First-principles data

crystal	space group	case	theory	remark	electron effective mass m* [m_e]	experimental value
tetragonal Pb2ZrTiO6	No. 87	-	DFT-PBEsol	doubtful	0.79	-
monoclinic ZrGeSi2O8	No. 6	-	DFT-PBE	-	0.62	-
trigonal Mg4GeSiO8	No. 156	-	MS2	-	0.40	-
tetragonal Mg2CdZnS4	No. 121	-	DFT-PBEsol	-	0.20	-
tetragonal LiOH	No. 129	-	DFT-r2SCAN	-	0.66	-
Pb4SSeTe2	C2/m	-	DFT-PBE	doubtful	0.13	-
cubic Cs2LiSbI6	No. 225	-	PBE+D4	-	0.33	-
tetragonal YNbO4	No. 115	at 20 GPa	DFT-r2SCAN	doubtful	0.65	-
monoclinic YScAlN3	No. 8	+3% uniaxial strain along [010], other dimensions held	DFT (LDA)	doubtful	0.31	-
hexagonal Hf3Si3N8	No. 174	-	DFT-PBE	-	0.43	-
TiSiO4	P-6m2	-	DFT-PBE	doubtful	6.70	-
cubic LaAlO3	No. 221	+2.4% biaxial strain in the (111) plane, other dimensions held	DFT-PBEsol	-	0.54	-
SiO2	C2/c	+1.6% biaxial strain in the (010) plane, other dimensions held	DFT-PBEsol	-	0.54	SiO2 (amorphous): electron mass = 0.5 m_e (film, tunnelling effective mass, thermally grown thin oxide, Fowler-Nordheim tunnelling)
orthorhombic NbW2ReS8	No. 25	-0.8% uniaxial strain along [001]	DFT-PBEsol	-	0.67	-
MoSSe	P63mc	+1.6% uniaxial strain along [1-100], other dimensions held	DFT (LDA)	doubtful	0.55	-
Sn3GeSSe7	-	nanosheet, +1% biaxial strain in its plane	PBE+D3(BJ)	doubtful	0.35	-
rhombohedral CuScF4	No. 166	-	DFT-r2SCAN	-	0.60	-
orthorhombic RbLiTa2O6	No. 25	-1% uniaxial strain along [100]	DFT-PBEsol	-	0.45	-
monoclinic ScAlO3	No. 8	-2.4% uniaxial strain along [100]	LAK	doubtful	1.69	-
monoclinic Al4P2AsSb	No. 8	-	DFT-PBEsol	doubtful	0.32	-
trigonal K2Sn2PSb	No. 156	-	PW91	doubtful: the gap is so narrow that the bands may be inverted	0.47	-
LaYO3	C2/m	-3% biaxial strain in the (001) plane	DFT-r2SCAN	-	1.33	-
TlScSSe	R3m	-	DFT-PBEsol	-	1.08	-
MgV2O6	C2/m	-	LAK	-	2.92	-